At the HSE06 level, monoclinic Cu2SiSe3 (Cc) shows a HSE06 lattice thermal conductivity in the a direction at 300 K from the phonon BTE of 1.93 W/(m·K), a BTE-calculated LTC along the b axis at 300 K using HSE06 of 1.88 W/(m·K), a c-axis lattice thermal conductivity at 300 K from the Boltzmann transport equation with HSE06 of 2.21 W/(m·K), a phonon MFP at 50% of cumulative κL at 300 K from the HSE06 Boltzmann transport equation of 70.7 nm, a directionally averaged lattice thermal conductivity κL of the isotopically pure crystal at 300 K from the HSE06 phonon BTE of 1.97 W/(m·K) and a relative weight of the four-phonon channel in the scattering of phonons that carry heat, from HSE06-based Boltzmann transport at 300 K of 14.8 %.

At the r²SCAN+rVV10 level, the (121) surface of Tl5Nb2S4Br9 (Immm) shows a γ_surf of 0.27 J/m2.

According to r²SCAN, quasi-harmonic to first order, rhombohedral Ga2S3 (R-3c) has an αV/3 at 300 K (r2SCAN) of 12.2 ppm/°C, a mean linear CTE (300–1000 K, r2SCAN) of 13.0 ppm/°C, a r2SCAN Grüneisen parameter γ at 300 K of 1.70 and a constant-volume thermal pressure coefficient at 300 K from the r2SCAN functional of 3.48 MPa/K.

At the AMSET without the carriers' screening of phonons (r²SCAN's bands fitted to HSE06's, with spin-orbit coupling) level, chalcopyrite CdGeP2 (I-42d) shows a μp at 300 K from AMSET of 400 cm²/Vs, a (S²σ)_max for hole doping (AMSET, T = 300 K) of 13.3 μW/(cm K²), a p-type Seebeck coefficient S (10¹⁹ cm⁻³, 300 K, AMSET) of 198 μV K⁻¹, a maximum p-type thermoelectric figure of merit at 300 K (assumed κL) of 0.23, a hole drift mobility along the second-best axis at T = 300 K from AMSET of 269 cm²/Vs and an inverse hole lifetime due to polar phonons in the impurity-free crystal at 300 K of 11.8 per ps. As measured, CdGeP2 (I-42d) has a hole mobility of 25 cm²/(V s) (chalcopyrite, 300 K).

At the Boltzmann equation in r²SCAN level, ScCr(BO3)2 (R-3) (remark: without scattering by spins) shows an anisotropy factor κ_lat(max)/κ_lat(min) at T = 300 K from the BTE with the r2SCAN meta-GGA of 1.26, a lattice contribution to the thermal conductivity along the least conducting axis at 300 K, calculated by solving the BTE with the r²SCAN functional of 20.80 W/(m·K) and an orientationally averaged κ_lat at 300 K from r2SCAN of 24.4 W/(m·K).

At the isotropic Eliashberg theory in r²SCAN level, LaPd2Al3 (P6/mmm) shows a r2SCAN superconducting transition temperature from isotropic Eliashberg theory including any spin-orbit correction of 0.5 K.

At the r²SCAN+rVV10 level, triclinic SmB7O16H8 (P-1) shows a modulus of elasticity in shear of 24 GPa and a Young modulus of 60 GPa.

At the r²SCANh level, rhombohedral Mg3TeO6 (R-3) shows an εs of 8.5.